Computed values

Crystal; Space group; System; Theory; Remark; Result
appearance of S⁺ from gas-phase SO under electron impact (co-products: O + 2 e⁻); -; -; B2GP-PLYP-D3(BJ)//ωB97X-D3(BJ); not checked against measurements; reaction threshold energy from thermochemistry at 0 K 15.54 eV
Te on S's site in free-standing monolayer 1T-HfS2; -; -; HSE; such values missed their lab check; "(+2/0) transition level above the valence band 0.18 eV; (+2/0) transition level below the conduction band 2.00 eV; CTL (+2/0) w.r.t. vacuum -6.88 eV"
Ru; P63/mmc; interstitial B; GGA-PBEsol; not checked against measurements; site energy of B relative to its most favourable site, E_f − E_f,min 0.00 eV
Ir; Fm-3m; Ag on Ir's site at the 1/2⟨110⟩ 60° dislocation, Burgers vector 1/2⟨110⟩, line along ⟨110⟩, glide plane (111), one defect per 8.1 Å of line; RPBE on PBEsol geometries; the same calculation in r2SCAN missed its lab check in other metals; dislocation binding energy E_b (E_b > 0 means attraction) 0.83 eV
Ir–ring bond cleavage in Ir(cyclo[CCHCHCHCH])(C2H4)2* yielding Ir(C2H4)2* and cyclo[CCHCHCHCH]* on an Al/Ir-terminated IrAl(110) slab; -; -; r2SCAN+rVV10//rev-vdW-DF2; the same calculation in rev-vdW-DF2 missed its lab check; E_TS − E_IS, with the adsorbed reactant as initial state 1.03 eV
wurtzite-phase Al0.75Sc0.25N in which 4.17% vacancies on the cation sublattice are compensated by 4.17% vacancies on the nitrogen sublattice; -; stress-free, one quasi-random Al34Sc12N46 cell; GGA-PBEsol; -; "a-axis lattice parameter 3.255 Å; c 4.920 Å"
bare Cu(111); -; "reaction Ru(tmm)(CO)3 → Ru(CO)3* + tmm* (Ru(tmm)(CO)3 = tricarbonyl(trimethylenemethane)ruthenium) at a full inhibitor layer of 1-octanethiol (bound by OctSH → C8H17S* + ½ H2; 6.1 per nm²), less one molecule per cell,, 1.48 nm² cell, gas at 10 Pa"; transition-state theory on r2SCAN+rVV10; "not checked against measurements; from a constrained structure, not a true saddle; the final products' energy is unknown; the inhibitors move aside, over an unknown barrier; with estimated vibrations"; "log10 of the site-normalised net rate (s⁻¹) at 150 °C, parallel reactions not considered -33.5; log10 of the site-normalised net rate (s⁻¹) at 250 °C, parallel reactions not considered -27.2; log10 of the site-normalised net rate (s⁻¹) at 350 °C, parallel reactions not considered -22.9"
monoclinic (P21/c) ZrO2 with Y on 6.25% of the cation sites, Ga on 6.25% of the cation sites and compensating vacancies on 3.12% of the O sites; -; stress-free, one quasi-random Zr28Y2Ga2O62 cell; GGA-PBEsol; not checked against measurements; direction-averaged optical permittivity 5.12
rutile-structured TiO2; -; (100) film strained 50% of the way to the lattice of RhO2, space group Pnn2, the ideal rutile cell's axes; PBEsol on r2SCAN+rVV10 geometries; not checked against measurements; "average a-axis dynamical effective charge of titanium 6.46 e; mean Ti BEC along b 6.37 e; average Born effective charge of Ti along the c axis 7.50 e; average a-axis dynamical effective charge of oxygen -3.23 e; mean O BEC along b -3.19 e; average Born effective charge of O along the c axis -3.75 e"
O at an interstitial site in amorphous Ga-Zn oxide (Ga:Zn = 1:1 at. ratio); -; at a site where it rests at charge 0 as a peroxide ion, with O bonded to Zn at 2.02 Å, Ga at 2.04 Å, Zn at 2.25 Å, and O bonded to Zn at 1.99 Å, Zn at 2.02 Å; r²SCAN; "a learned potential made the glass; not checked against measurements, and a related check on crystals missed; a single hole may be bound too weakly; one site in one model"; "(0/-1) acceptor level below the conduction band 1.08 eV; (-1/-2) double acceptor level below the conduction band 1.36 eV; acceptor ionization energy (0/-1) 0.84 eV; (-1/-2) double acceptor level above the valence band 0.56 eV"
a 6-atom Cu cluster on a free monolayer of MoS2, with one top S in 16 missing; -; lowest form found, unreacted with the surface; HSE06+D3(BJ)//r2SCAN+rVV10; the same calculation in r2SCAN+rVV10 missed its lab check; average binding energy per atom of the supported cluster, free-atom reference (positive = bound) 2.72 eV
gas-phase electron-impact dissociative ionization CS2 + e⁻ → S⁺ + CS + 2e⁻; -; -; r2SCAN-D4//ωB97X-D3(BJ); not checked against measurements; reaction threshold energy from thermochemistry at 0 K 15.45 eV
gas-phase reaction Mo(SiH3)F5 → MoF5 + SiH3; -; -; a collision-limit estimate on ωB97M(2)//PBE0-D3(BJ); not checked against measurements; "upper-bound log10 k(p→∞) at 200 °C, with k in s⁻¹ 7.5; upper-bound log10 k(p→∞) at 300 °C, with k in s⁻¹ 9.4; upper-bound log10 k(p→∞) at 400 °C, with k in s⁻¹ 10.8"
prereaction complex for the ligand exchange TiF4(g) + Al(CH3)2Cl(g) → TiClF3(g) + Al(CH3)2F(g); -; singlet; ωB97X-D3(BJ); -; "entropy change from the isolated reactants at 298 K and 1 bar -171.5 J/(mol K); additional inter-reactant Ti–C bond distance 2.24 Å; Mayer bond order (MBO) of the additional Ti–C bond linking the reactants 0.71; sum of Hirshfeld atomic charges Σq over the fragment from reactant 1 -0.09 e"
monoclinic HfO2; P21/c; S_O, on the 4e site with 3 Hf + 1 O neighbours at a mean 2.19 Å, with the pure elements as reservoirs; rev-vdW-DF2 with HSE06 band edges; not checked against measurements; "defect formation energy at mid-gap 5.02 eV; q minimizing the formation energy E_f(q) at E_F = E_g/2 above the VBM 0.00 e"
an O vacancy in amorphous Ga-Zn oxide (Ga:Zn = 1:5); -; 150-atom sample no. 1, Fermi level at the conduction band minimum, against ½O2; DD-PBE0; "a learned potential made the glass; not checked against measurements; corrected for the glass's own relaxation"; formation energy at the most stable site in charge state +2 3.79 eV
OH-terminated amorphous SiO2 (4.1 OH nm⁻²); -; "reaction [C4H7O2]* + Hf(NMe2)4 → NMe2* + [C4H7O2]Hf(NMe2)3 (Hf(NMe2)4 = tetrakis(dimethylamido)hafnium) at a full inhibitor layer of butanoic acid (bound by nPrCOOH + OH* → C4H7O2* + H2O; 3.4 per nm²), less one molecule per cell,, 1.45 nm² cell"; r2SCAN+rVV10; "not checked against measurements; one patch of a glass that a learned potential made; the by-product is still bonded; the slab has a lower form"; reaction energy to the intermediate prior to byproduct loss, referenced to infinitely separated reactants -0.48 eV
pair of neutral Mg and La atoms in vacuum; -; lowest electronic state found, relative to the separate atoms; scalar-relativistic Hartree-Fock; not checked against measurements; "interaction potential at an internuclear distance of 2 Å 5.712 eV; interaction potential at an internuclear distance of 2.2 Å 3.283 eV; interaction potential at an internuclear distance of 2.4 Å 1.790 eV; interaction potential at an internuclear distance of 2.6 Å 0.881 eV; interaction potential at an internuclear distance of 2.8 Å 0.378 eV"
cluster of 4 Ni atoms on the bare GaN(10-10) surface; -; unreacted with the surface; rev-vdW-DF2; the same calculation in r2SCAN+rVV10 missed its lab check; energy of the heaped or upright form less the flat-lying form 0.73 eV
otherwise H-covered Si(110); -; band of the Si-H stretch of SiH bonded to three Si (one mode per cell) at the reacting site after the step SiH2CH3* → SiH* + CH4(g) (at two bonded surface atoms (Si-SiH2CH3 and Si-H)), 1.3 nm² cell; rev-vdW-DF2; "not checked against measurements; the product may have lower forms"; per-cell infrared absorption intensity for light polarized normal to the surface 5.3 km/mol
Mo(110) (clean surface); -; "reaction C5H13O2Si* → C3H7* + C2H6O2Si* at a full inhibitor layer of trimethoxy(propyl)silane (bound by Si(nPr)(OMe)3 → SiC5H13O2* + CH2O* + ½ H2; 2.0 per nm²), 1.54 nm² cell"; r2SCAN+rVV10; "this method missed its lab check on layers' densities and losses; other bonds change too; the products may lie far above their lowest places"; energy change of reaction, with the products still adsorbed 0.28 eV
[Zn(H2O)6]²⁺ + C3H6NO2⁻ = [Zn(C3H6NO2)(H2O)4]⁺ + 2 H2O (aqueous); -; ligand, in any protonation state: L-alaninate; r2SCAN-D4/SMD//B3LYP-D4 with no outer waters; "the same calculation in ωB97M-V/SMD missed its lab check; the method's mean absolute error on like measurements is 8.8 log units"; log10 of the stability constant at 25 °C 12.8
the aqueous equilibrium [Ru(HO2)(OH)3(H2O)2] ⇌ [Ru(HO2)(OH)4(H2O)]⁻ + H⁺; -; ligand, in any protonation state: peroxide; ωB97M-V/C-PCM//B3LYP-D4 with no outer waters and a literature proton hydration energy; the same calculation in ωB97M-V/SMD missed its lab check; −log K_a at 25 °C 6.0
unimolecular decomposition of SiHBr2I(g) to SiBr2I(g) and H(g); -; -; PBE0-D3(BJ)//ωB97X-D3(BJ); not checked against measurements; dissociation energy at 0 K 3.45 eV
As-substituted 2H-WSe2 (P63/mmc, 1.56% of Se replaced, N_As = 5.0×10²⁰ cm⁻³); -; bulk layered crystal, periodic array of neutral dopants, at the undoped r2SCAN+rVV10 lattice; r2SCAN on r2SCAN+rVV10 geometries; the same calculation in HSE06 missed its lab check; effect of spin-orbit interaction on the optical effective mass m*_opt (pure host, rigid bands, equal hole count) -17 %
amorphous phase of In-Ga-Zn-O with 4:2:3 cation stoichiometry; -; In atom (bonded to 6 O at 2.08 to 2.40 Å) (the lower in coupling of 2 such), defect-free, quenched sample 2; r2SCAN with semicore states; "such values missed their lab check, which had only other elements; a learned potential made the glass"; C_Q(¹¹⁵In) -278 MHz
clean amorphous InGaZnO4; -; "surface Zn atom (bonded to 3 O, and to O of the adsorbate; 1.6 Å below the adsorbate-free surface's top heavy atom) beside reacted HCOOH (split into CHO2 (on In and Zn) and H (on O)), coverage 0.86 per nm²"; HSE06 ΔSCF on r2SCAN+rVV10 geometries; "its lab check passed, but had no case like this; one small patch, and a learned potential made the glass; its calibration, in a metal, may not carry over; other products may be lower"; Zn 2p3/2 core-level binding energy (CLBE, from the surface's pre-adsorption vacuum level, aligned to one measured peak) 1027.80 eV
reactant complex of the gas-phase reaction MoCl5 + cyclo[NHSiH2NHSiH2] → Mo(cyclo[NSiH2NHSiH2])Cl4 + HCl; -; "doublet; second reactant: a molecular model of a silazane ring of two Si; surface modeled: silicon nitride"; PBE0-D3(BJ)//ωB97X-D3(BJ); "not checked against measurements; a structure keeps a stray imaginary mode"; ΔH(298 K) relative to separated reactants -91.7 kJ mol⁻¹
NH on P's site in free-standing monolayer phosphorene; -; -; HSE; such values missed their lab check; "acceptor ionization energy (0/-1) 1.10 eV; (0/-1) acceptor level below the conduction band 0.50 eV; CTL (0/-1) w.r.t. vacuum -4.36 eV"
Mg:Hf0.5Zr0.5O2 in the antipolar Pbca phase, 3.12 cation% Mg, with compensating V_O on 1.56% of O sites; -; clamped to the polar phase's (111) plane at +3% biaxial strain, in its own lowest orientation, one quasi-random Zr16Hf15MgO63 cell; DFT-LDA; not checked against measurements; "shortest pseudocubic lattice parameter 5.047 Å; median of the three pseudocubic lattice parameters 5.077 Å; largest pseudocubic lattice parameter 5.259 Å"
pair of neutral Pt and Au atoms in vacuum; -; lowest electronic state found, head-on collision, by centre-of-mass energy; scalar-relativistic Hartree-Fock; "not checked against measurements; lacks spin-orbit coupling, which matters here"; "turning-point distance for a collision energy of 1 eV 2.158 Å; turning-point distance for a collision energy of 3 eV 2.026 Å; turning-point distance for a collision energy of 10 eV 1.810 Å; turning-point distance for a collision energy of 30 eV 1.568 Å; turning-point distance for a collision energy of 100 eV 1.281 Å"
hydroxylated wurtzite ZnO(0001) surface with a bridging OH density of 5.6 nm⁻²; -; reaction O-H* + SiH(NMe2)3 → O-SiH(NMe2)2* + HNMe2 (first ligand exchange), 1.08 nm² cell; rev-vdW-DF2//r2SCAN+rVV10; "not checked against measurements; the polar slab has an unscreened field"; "adsorption energy of the reactant before it reacts (negative values mean binding) -0.95 eV; energy change on going from the separated reactants to the separated products -0.07 eV; reaction energy ΔE, separated reactants → separated products, at the most favorable site found -1.17 eV; reaction energy to the adsorbed product state, referenced to the separated reactants, before desorption -0.64 eV; ΔE_des of the gaseous product 0.57 eV"